When Cs4Se2TeS3 (space group Cc) (ordered P1 structure with 38% unlike-atom pairs) is calculated with DFT-PBEsol (remark: doubtful: a label or description may not fit the structure that was computed), the energy relative to the P1 order with 75% unlike pairs is -2.736 meV/atom.